Simulation summary

When the band of the O-H stretch of OH bonded to Hf (one mode per cell) at the reacting site after the step (O)2HfCl2* + H2O → (O)2HfCl(OH)* + HCl (earlier: HfCl4 binds at O-H and loses Cl as HCl, then the grafted group loses Cl as HCl to another O-H) on amorphous SiO₂ with a surface OH density of 4.1 nm⁻² (A_cell = 1.5 nm²) is calculated with HSE06-D3(BJ) (remark: such values missed their lab check in r2SCAN+rVV10; one small patch, and a learned potential made the glass; the product may have lower forms), the harmonic wavenumber is 3936 cm-1.